Simulation summary

[r2SCAN+rVV10] polar orthorhombic (Pca21) Hf0.5Zr0.5O2 with Se on 6.25% of the anion sites, stress-free, one quasi-random Hf16Zr16O60Se4 cell, single domain, axis 1 the long one and 3 along the polarization as counted from fluorite (remark: not checked against measurements): elastic tensor component C44 = 41 GPa, elastic tensor component C55 = 82 GPa, elastic tensor component C66 = 106 GPa
[DFT-r2SCAN] In-Ga-Zn oxide (amorphous, 2:1:3 metal atomic ratio), O atom (bonded to 1 In, 1 Ga and 2 Zn; 2.54 Å from the defect) at an O vacancy holding two H (charge 0; as two H on metals; the missing O was bonded to 3 In and 1 Zn; nearest metals In at 2.0 Å, Zn at 2.3 Å, In at 2.5 Å, In at 2.5 Å and Zn at 2.6 Å) (remark: such values missed their lab check; a learned potential made the glass): NQCC C_Q for ¹⁷O = 2.11 MHz, electric-field-gradient (EFG) asymmetry η = 0.14
[r2SCAN with a full core hole] amorphous ternary oxide containing gallium and zinc in a mole ratio of 1 to 5, O atom (neighbours Zn at 1.93 Å (which has 3 O), Zn at 1.94 Å (4 O), Zn at 1.95 Å (4 O), Zn at 2.15 Å (4 O)), defect-free, quenched sample 5, 1 eV broadening, energy scale calibrated to ZnO's measured peak (remark: not checked against measurements; a learned potential made the glass): O K-edge absorption cross section at the 1st of 3 peaks = 0.95 Mb, σ_peak (O K-edge, 2nd of 3 peaks) = 0.86 Mb, oxygen K-edge X-ray absorption cross section at peak 3 of 3 = 0.62 Mb
[DD-PBE0 on HSE06 geometries] monoclinic ZrO2 (P21/c), Nb on Zr's site next to Sr on Zr's site, charge -2, spin 1/2, about C1 symmetry, nucleus: Zr with 7 O at 2.06 to 2.27 Å, 3.41 Å from the atom with the most spin: spin-up minus spin-down electron count in the atom's Voronoi cell = 0.008 electrons
[PBEsol on HSE06 geometries] diamond cubic silicon (Fd-3m, No. 227), substitutional Zn next to the Co interstitial, charge 0, spin 1/2, about Cs symmetry, nucleus: Co with 1 Zn at 2.40 Å and 9 Si at 2.46 to 2.84 Å, part of the defect and with the most spin (remark: not checked against measurements; the ground state is unsure; may be spin-contaminated): ⁵⁹Co nuclear quadrupole coupling constant = 23.7 MHz
[harmonic transition-state theory on r2SCAN+rVV10//rev-vdW-DF2] reaction Ni(CH2CHCH2)(Cp)* → Ni(CH2CHCH)(Cp)* + H* on Si-terminated NiSi2(111) precovered with 5.2 CH2CHCH2 per nm², 1.15 nm² cell (remark: the same calculation in rev-vdW-DF2 missed its lab check on clean surfaces' barriers; the layer has a lower arrangement that the search missed; the surface itself rearranges; counts from the reactant's rearranged layer; the top may be too high, as its layer is in a higher form than the reactant's; the search may have missed a lower arrangement of the layer; may be too fast, as any rise to the separated fragments isn't counted): log10(reaction probability per collision from the gas) at 300 °C, site blocking by the layer ignored = -13.9
[DFT-HSE06] α-quartz silicon dioxide, substitutional B on the Si site (remark: a lower state may be missing; not checked against measurements): Franck–Condon shift for electron capture at charge 0 = 2.59 eV, ⟨ħω⟩ (e⁻ capture, initial q = 0) = 70 meV, lower-bound Huang-Rhys factor for capture of an electron by the defect with charge 0 = 37.0, classical CC-diagram barrier to nonradiative electron trapping by a defect of charge 0 = 1.04 eV, PL peak position for radiative electron capture by the 0 charge state = 3.28 eV
[r2SCAN + harmonic transition-state theory] RuTi (Pm-3m, No. 221), N interstitial migration, under 1 bar of N2, as if the solution stayed dilute and no compound formed (remark: not checked against measurements): common logarithm of the permeability coefficient in atoms per metre per second at 400 °C = 4.5, common logarithm of the permeability coefficient in atoms per metre per second at 800 °C = 9.7